Sr2NF, (11-20) film, about 8 Å thick ({110} on the underlying cubic axes), with Br for the outermost F by DFT (PBE) -> CBM depth below vacuum 2.01 eV
B₄P₃N, nanosheet by PET-MAD-S 1.6 (machine-learned potential) (remark: doubtful: the cell and its end members may not have kept one structure) -> mixing enthalpy ΔH_mix with respect to BN and BP in the same 2D structure 269.4 meV per atom
WSnTe4 [Imma], (110) surface, 11.1 Å film by r²SCAN+rVV10 (remark: doubtful: the cells may differ in a second way, such as a distortion that only some of them made, so their differences needn't come from the stated change) -> work function 4.73 eV
SiC [I4/mmm], neutral silicon on the carbon site (Si(C)), biaxial ε_∥ = +2% on (001), 32 atoms/cell by DFT (PBEsol) -> electronic density of states near the Fermi level (within about 0.4 eV) 0.151 states/eV per atom
ordered In₀.₇₅Ga₀.₂₅Se [Cm] by PBE+D3(BJ) -> E_form -0.49 eV/atom
Ga₂AlN₃ [Imm2], (010)-oriented surface, d_slab = 9.5 Å by revPBE -> CBM depth below vacuum 3.68 eV
SnGe₃AsS₂Cl [Pm] by DFT (LDA) -> volume 21.7 Å³/atom
LiBeAs [P4/nmm], (100)-oriented surface, d_slab = 14.9 Å by DFT (PBE) -> CBM depth below vacuum 2.91 eV
wurtzite CuCl, (112̄0)-oriented surface, d_slab = 3.7 Å by RPBE -> ionization potential (IP) 4.72 eV
MoPtS₃Se [Pm], nanosheet, 3 ML by DFT (LDA) -> calculated VBM–CBM gap 0.00 eV
ScTaC₂ [R3̄m] by PET-MAD-S 1.6 (machine-learned potential) -> single-crystal elastic constant C44 176.0 GPa
MoTe₄Br [P1̄] by PBE+D3(BJ) -> volume 28.8 Å³/atom
YAuSn [P6₃mc], neutral yttrium on the gold site (Y(Au)), 36 atoms per supercell by DFT (r2SCAN) -> mean outward displacement of first-shell atoms from the defect site -0.043 Å, maximum atomic displacement in the host lattice 0.200 Å
MnPdSi [P6̄2m] by DFT (LDA) -> electronic density of states near the Fermi level (within about 0.4 eV) 0.545 states/eV per atom, near-E_F spin polarization -43.06 %, maximum local spin moment 2.912 μB
Cd2SnO4, (010) film, about 10 Å thick, with Ge for the outermost Cd by DFT (PBEsol) -> mean nearest-neighbor separation 2.071 Å, geometric thickness (center to center of the outermost atoms) 8.733 Å, nearest-neighbor distance between a substituted site and the rest of the film 1.996 Å
Li4NCl [R-3m], (11-20) surface, 5.4 Å film by revPBE -> ionization potential (IP) 2.64 eV
AgCuIn₂Te₄ [I4̄], substitutional cadmium impurity at the indium site (Cd(In)) (site 1 of 2), site fraction 1/8 by DFT (PBE) -> cell parameter a 6.409 Å, lattice parameter c 12.76 Å, average nearest-neighbor distance at the 4-coordinate dopant site 2.836 Å, ΔV_atom/V_atom -0.700 %
cubic SrTiO₃, substitutional tin impurity at the titanium site (Sn(Ti)), site fraction 1/8 by LDA+U -> calculated largest energy gap near the Fermi level 2.095 eV, calculated occupied-unoccupied gap 2.095 eV; vs experiment: undoped SrTiO3 (Pm-3m): band gap 3.2 eV (bulk)
AuGa [Pnma], (001)-oriented surface, d_slab = 9.7 Å by DFT (PBE) -> electronic density of states near the Fermi level (within about 0.2 eV) 0.366 states/eV per atom
Au3Cu [P4/mmm], (110) surface, 4.1 Å film by PET-OMAD-S (machine-learned potential) -> γ_surf 1.33 J/m²
TiTaC2 [R-3m], Nb substituting for Ta, 1 in 7 by rev-vdW-DF2 -> electronic density of states near the Fermi level (within about 0.4 eV) 0.296 states/eV per atom
Ge₂SiN₄ [Pm] by DFT (LDA) -> cell parameter a 7.853 Å, unit-cell edge length b 3.007 Å, lattice parameter c 7.864 Å
ordered Ba₁.₅Sr₀.₅H₃NSe₆ [P6̄] by PET-MAD-S 1.6+D3(BJ) (machine-learned potential) -> E_form -0.60 eV/atom
Sc₄O₃Se₂S [C2], (100)-oriented surface, d_slab = 4.4 Å by r²SCAN+D3(BJ) -> CBM depth below vacuum 3.45 eV